We ran WC on YGaO₃ in Pm-3m, cubic (on the lattice of LaGaO3) and found that its hole effective mass (harmonic mean over directions) is 0.791 m₀.
When Ti₂NiAl₃ in R-3m, rhombohedral (on the lattice of Hf2NiAl3) is calculated with PBEsol, the bulk elastic modulus is 92 GPa.
When Ag₂MnSnS₄ in I-4, tetragonal is calculated with PBEsol, the bulk elastic modulus is 63 GPa.
When CsCaSbCl6 in P312 (+0.5% biaxial strain in the (0001) plane) is calculated with r2SCAN, the mean atomic volume is 36.8 Å³/atom.